Calculated properties

[rMS-RPBEl] trigonal Ta2IrO6 [P-3m1, no. 164]: enthalpy of formation = -1.51 eV per atom
[r²SCAN] triclinic Sr2BiSbO2S3 [P1, no. 1]: average volume per atom = 22.4 Å^3/atom
[HSE06] cubic ordered IrAl0.5Ga0.5 [Fm-3m, no. 225]: DOS near E_F (about ±0.2 eV) = 0.165 states/eV per atom, average band velocity magnitude at E_F = 6.302 10⁵ m/s
[r²SCAN] HfNbCSn [P-3m1]: average volume per atom = 16.6 Å^3/atom